DFT results

compound  space group  system  functional  energy of cleavage [J/m²]
GaTeCl  #58  sheet, 1 layer thick  r2SCAN+D3(BJ)  0.24